Simulation summary

Zn$_{2}$GaPN$_{4}$ (I$\bar{4}$) / HSEsol / calculated bandgap: 4.0 eV